Formula; System; Functional; Remark; Result
Ga-Zn-O in the amorphous phase (Ga:Zn at. ratio 1:1); "O atom (bonded to 2 Ga and 1 Zn; 3.54 Å from the defect) at interstitial H (charge +1; as a hydroxyl; nearest metals Ga at 2.4 Å, Ga at 2.5 Å, Ga at 2.6 Å, Zn at 2.9 Å and Zn at 3.1 Å)"; HSE06 on r²SCAN geometries; "such values missed their lab check; a learned potential made the glass; includes a lasting rearrangement of the glass"; ¹⁷O quadrupolar coupling constant C_Q 5.50 MHz
In-Ga-Zn oxide (amorphous, 3:1:2 metal atomic ratio); "O atom (bonded to 1 In and 3 Zn; 2.72 Å from the defect) at an O vacancy with one H 2.8 Å away (charge -1; as H on metal; the missing O was bonded to 1 In, 1 Ga and 2 Zn; the metals nearest to the vacant site are Ga at 1.5 Å, In at 1.8 Å, Zn at 2.7 Å, Zn at 2.9 Å and Zn at 3.0 Å)"; LAK on r²SCAN geometries; "such values missed their lab check; a learned potential made the glass; it may ionize in a larger cell; metals trap two of the electrons, and in HSE06 such forms are almost never as stable as charge +1"; ¹⁷O quadrupolar coupling constant C_Q 3.09 MHz
amorphous In-Ga-Zn oxide (In:Ga:Zn = 1:3:6); "O atom (bonded to 2 Ga and 1 Zn; 3.48 Å from the defect) at interstitial H (charge -1; as a hydroxyl; nearest metals Zn at 2.3 Å, Zn at 2.4 Å, Ga at 2.6 Å, Zn at 2.6 Å and In at 3.0 Å)"; DFT-r2SCAN; "such values missed their lab check; a learned potential made the glass; metals trap two of the electrons, and in HSE06 such forms are almost never as stable as charge +1; includes a lasting rearrangement of the glass; the sign means little, as η is near 1"; "¹⁷O quadrupolar coupling constant C_Q 4.09 MHz; EFG tensor asymmetry 0.99"
Ga-Zn-O in the amorphous phase (Ga:Zn at. ratio 5:1); "O atom (bonded to 3 Ga; 3.12 Å from the defect) at an O vacancy (charge 0; the missing O was bonded to 3 Ga and 1 Zn; nearest metals Ga at 1.4 Å, Ga at 1.8 Å, Zn at 2.6 Å, Ga at 2.8 Å and Ga at 3.5 Å)"; DFT-r2SCAN; "such values missed their lab check; a learned potential made the glass; includes a lasting rearrangement of the glass"; "¹⁷O quadrupolar coupling constant C_Q 4.86 MHz; EFG tensor asymmetry 0.35"
amorphous In2O3; "O atom (bonded to 4 In; 3.42 Å from the defect) at interstitial H (charge +1; as a hydroxyl; nearest metals In at 2.6 Å, In at 2.6 Å, In at 2.6 Å, In at 2.7 Å and In at 2.8 Å)"; HSE06 on r²SCAN geometries; "such values missed their lab check; a learned potential made the glass"; ¹⁷O quadrupolar coupling constant C_Q 1.36 MHz
Ga-Zn-O in the amorphous phase (Ga:Zn at. ratio 1:5); "O atom (bonded to 1 Ga and 3 Zn; 3.47 Å from the defect) at interstitial H (charge +1; as a hydroxyl; nearest metals Zn at 2.4 Å, Zn at 2.4 Å, Zn at 2.5 Å, Zn at 2.6 Å and Zn at 2.8 Å)"; DFT-r2SCAN; "such values missed their lab check; a learned potential made the glass; includes a lasting rearrangement of the glass"; "¹⁷O quadrupolar coupling constant C_Q 2.84 MHz; EFG tensor asymmetry 0.21"
amorphous In-Zn oxide (In:Zn = 1:2); O atom (bonded to 2 In and 2 Zn at 1.97 to 2.27 Å), defect-free, quenched sample 5; r²SCAN with semicore states; "such values missed their lab check; a learned potential made the glass"; ¹⁷O quadrupolar coupling constant C_Q 3.24 MHz
amorphous In-Ga-Zn oxide (In:Ga:Zn = 4:1:1); "O atom (bonded to 1 In, 1 Ga and 2 Zn; 3.09 Å from the defect) at an O vacancy (charge 0; the missing O was bonded to 2 In, 1 Ga and 1 Zn; nearest metals Zn at 1.7 Å, Ga at 1.7 Å, In at 2.4 Å, In at 2.4 Å and Ga at 3.3 Å)"; HSE06 on r²SCAN geometries; "such values missed their lab check; a learned potential made the glass"; ¹⁷O quadrupolar coupling constant C_Q 2.98 MHz